formula, symmetry, system, theory, result
ordered In₀.₇₅Al₀.₂₅P, I4̄2m, -, r²SCAN+rVV10, net magnetization 0.00 Bohr magnetons per atom
GaB₁₅As₈P₈, C2, (011) face, r2SCAN, surface energy per unit area 1.59 J m-2
Ni₄Li₃Si₂, P3̄m1, "(0001) face, non-spin-polarized", r2SCAN, surface energy per unit area 0.78 J m-2
Ga₃₂PbBa₇O₅₆, C2, -, r2SCAN, net magnetization 0.00 Bohr magnetons per atom
MgBa₇As₁₆S₃₂, P1, -, HSEsol, calculated density 3.64 g cm⁻³; decomposition energy ΔE_d (compound minus competing phases) 68 meV atom⁻¹
Mg3HgS4, P-43m, -, HSE06, calculated E_g^dir 2.99 eV; calculated band-gap energy (incl. SOC) 2.96 eV; calculated density 3.56 g cm⁻³; decomposition energy ΔE_d (compound minus competing phases) 17 meV atom⁻¹
GaCo₅Mn₄, R3̄m, -, r2SCAN, calculated E_g 0.00 eV
Sn₂Co, C2/m, (110) face, r2SCAN, surface energy per unit area 0.99 J m-2
V₆GeAs, Pm3̄, -, r2SCAN, volume 13.2 Å3/atom
Ag₂Pu, Immm, -, r2SCAN, calculated density 11.81 g cm⁻³; decomposition energy ΔE_d (compound minus competing phases) 59 meV atom⁻¹; cohesive energy E_c 3.10 eV per atom; DOS at E_F 0.76 per eV per atom
HfW2O8, C2/c, (110) surface, r2SCAN, surface energy per unit area 0.60 J m-2
V₃RbO₈, P2₁/m, -, r2SCAN, incompressibility 32 GPa
NbS₃-HP, P2₁/m, (203̄) face, rev-vdW-DF2, surface energy per unit area 0.31 J m-2
Ag₁₆Ge₇RuO₂₄, P1, -, r2SCAN, formation enthalpy -0.89 eV per atom
Ag2ZnIn2S5, Cm, -, r2SCAN, minimum anti-site pair energy 0.05 eV
InV₅C₂, Immm, -, r2SCAN, formation enthalpy -0.34 eV per atom